Calculations on thermal ALD of Ni on Ni(111) from Ni(tmeda)Cl2, then O2, then NH3 (doses: 10 Pa for 2 s then 100 Pa for 10 s then 100 Pa for 10 s, with 5 s purges, tmeda: tetramethylethylenediamine) with a mean-field microkinetic model on r²SCAN+rVV10//rev-vdW-DF2 (worse than guessing on published processes) (remark: this model missed its lab check; the model has no sink for the precursor's carbon, so any that stays limits growth; the precursor may be bound too weakly, as this method favours another spin; saturation is unsure, as dense layers rebuild the surface; self-limited growth) yield a net per-cycle Ni growth at 300 °C of 1.6 atoms/nm² and a net per-cycle Ni growth at 400 °C of 3.0 atoms/nm².

Calculations on thermal ALD of NiSi on Ni/Si-terminated NiSi(010) (axes b < a < c) from NiCp2, then SiH3CH3 (doses: 10 Pa for 2 s then 100 Pa for 10 s, with 5 s purges) with a mean-field microkinetic model on r²SCAN+rVV10//rev-vdW-DF2 (worse than guessing on published processes) (remark: this model missed its lab check; growth from the precursor alone may be false; the model has no sink for the precursor's carbon, so any that stays limits growth; no growth of NiSi, with solid SiC favoured; that may be false, as this functional puts deposition too far uphill) yield a net per-cycle Ni growth at 300 °C of 0.00 atoms/nm², a net per-cycle Si growth at 300 °C of 0.00 atoms/nm², a net per-cycle Ni growth at 400 °C of 0.00 atoms/nm² and a net per-cycle Si growth at 400 °C of 0.00 atoms/nm².